At the HSE06-D3(BJ) on r²SCAN+rVV10 geometries level, a stack of two identically oriented 1H-MoS2 monolayers with no lateral offset (at -4% biaxial strain, sites lettered from the bottom, anions in capitals) (remark: not checked against measurements; sensitive to the layer spacing, which this method didn't relax) shows an energy relative to AbA BcB stacking of 105.24 meV per unit cell.
At the r²SCAN+rVV10 level, a stack of two identically oriented 1H-MoSe2 monolayers with no lateral offset (at -4% biaxial strain, sites lettered from the bottom, anions in capitals) (remark: not checked against measurements) shows an energy relative to AbA BcB stacking of 61.41 meV per unit cell and an interlayer spacing between the facing atomic planes of 3.877 Å.
According to r²SCAN+rVV10, a bilayer of WSSe (S-W-Se from the bottom) on MoSSe (Se-Mo-S from the bottom) with its upper layer shifted 5/12 of the cell's long diagonal from AbA AbA stacking (sites lettered from the bottom, anions in capitals, strained to a common lattice, AbA BcB is at 1/3) (remark: not checked against measurements) has an energy relative to AbA BcB stacking of 8.59 meV per unit cell, an interlayer spacing between the facing atomic planes of 3.141 Å and an electrostatic potential step (vacuum above minus below) of -32.3 mV.
According to r²SCAN+rVV10, a bilayer of MoSSe (S-Mo-Se from the bottom) in AbA AbA stacking (sites lettered from the bottom, anions in capitals) (remark: not checked against measurements) has an energy relative to AbA BcB stacking of 72.86 meV per unit cell, an interlayer spacing between the facing atomic planes of 3.786 Å and an electrostatic potential step (vacuum above minus below) of 1425.2 mV.
According to HSE06-D3(BJ) on r²SCAN+rVV10 geometries, an AbA-CaC-stacked bilayer of Janus H-WSTe (Te-W-S, bottom to top) on WSe2 (sites lettered from the bottom, anions in capitals, strained to a common lattice) (remark: not checked against measurements; sensitive to the layer spacing, which this method didn't relax) has an energy relative to AbA BcB stacking of -14.51 meV per unit cell.
According to rev-vdW-DF2, a parallel bilayer of H-MoTe2 in AbA AbA stacking (at +4% biaxial strain, sites lettered from the bottom, anions in capitals) (remark: not checked against measurements; sensitive to the choice of valence shells) has an energy relative to AbA BcB stacking of 110.62 meV per unit cell and an interlayer spacing between the facing atomic planes of 4.161 Å.
According to HSE06-D3(BJ) on r²SCAN+rVV10 geometries, a stack of two identically oriented 1H-WSe2 monolayers with no lateral offset (at +2% biaxial strain, sites lettered from the bottom, anions in capitals) (remark: not checked against measurements; sensitive to the layer spacing, which this method didn't relax) has an energy relative to AbA BcB stacking of 146.17 meV per unit cell.
According to rev-vdW-DF2, a bilayer of MoSSe (S-Mo-Se from the bottom) on MoSe2 in AbA CaC stacking (sites lettered from the bottom, anions in capitals, strained to a common lattice) (remark: not checked against measurements; sensitive to the choice of valence shells) has an energy relative to AbA BcB stacking of 7.58 meV per unit cell and an interlayer spacing between the facing atomic planes of 3.085 Å.
At the r²SCAN+rVV10 level, a bilayer of WSSe (S-W-Se from the bottom) in AbA AbA stacking (sites lettered from the bottom, anions in capitals) (remark: not checked against measurements) shows an energy relative to AbA BcB stacking of 69.83 meV per unit cell, an interlayer spacing between the facing atomic planes of 3.790 Å and an electrostatic potential step (vacuum above minus below) of 1389.4 mV.
At the DFT-LDA level, a bilayer of MoSSe (Se-Mo-S from the bottom) on WSe2 midway between AbA BcB and AbA CaC stacking (sites lettered from the bottom, anions in capitals, strained to a common lattice) (remark: not checked against measurements) shows an energy relative to AbA BcB stacking of 18.40 meV per unit cell, an interlayer spacing between the facing atomic planes of 3.232 Å and an electrostatic potential step (vacuum above minus below) of -746.7 mV.
According to optB86b-vdW, a bilayer of H-MoSTe (S-Mo-Te from the bottom) on WSe2 in AbA AbA stacking (sites lettered from the bottom, anions in capitals, strained to a common lattice) (remark: not checked against measurements; sensitive to the choice of valence shells) has an energy relative to AbA BcB stacking of 84.57 meV per unit cell and an interlayer spacing between the facing atomic planes of 3.684 Å.
At the r²SCAN+rVV10 level, a parallel bilayer of WS2 with its upper layer shifted 1/6 of the cell's long diagonal from AbA AbA stacking (sites lettered from the bottom, anions in capitals, AbA BcB is at 1/3) (remark: not checked against measurements) shows an energy relative to AbA BcB stacking of 41.28 meV per unit cell, an interlayer spacing between the facing atomic planes of 3.474 Å and an electrostatic potential step (vacuum above minus below) of -8.7 mV.
At the rev-vdW-DF2 in Quantum ESPRESSO on VASP's geometries level, a bilayer of WSSe (S-W-Se from the bottom) on WSe2 midway between AbA BcB and AbA CaC stacking (sites lettered from the bottom, anions in capitals, strained to a common lattice) (remark: not checked against measurements; sensitive to the choice of valence shells) shows an energy relative to AbA BcB stacking of 18.18 meV per unit cell.